Simulation summary

Crystal, Symmetry, Method, ΔHf [eV atom⁻¹]
tetragonal Ta8Sn, No. 139, PET-MAD-S 1.6 (machine-learned potential), -0.02